Simulation summary

Mg2YPt9 in No. 123, tin incorporated on the magnesium sublattice, 1 out of 4 by PET-MAD-S 1.6 (machine-learned potential) -> energy of substitution 0.81 eV
strontium tin oxide (SrSnO3) in No. 20, chlorine incorporated on the oxygen sublattice (site 1 of 4), 1 out of 24 by PBEsol -> energy of substitution 2.99 eV
M-yttrium orthotantalate, palladium incorporated on the tantalum sublattice, 1 out of 4 by HSE06 -> energy of substitution 12.10 eV
CuHg2GaTe4 in No. 121, nickel incorporated on the copper sublattice, 1 out of 4 by WC -> energy of substitution 0.63 eV